adsorbate-free W(110), surface W atom (bonded to 10 W, and to Hf of the adsorbate; level with the adsorbate-free surface's top heavy atom; one of 2 alike) beside intact adsorbed HfCp(NMe2)3, surface coverage 0.88 nm⁻² | r2SCAN on r2SCAN+rVV10 geometries (remark: partly dissociated, with a bond stretched by over 18%) | ground-state q_Bader(W): -0.23 e | atoms-in-molecules (AIM) charge on W with the core vacancy present and its charge counted: -0.83 e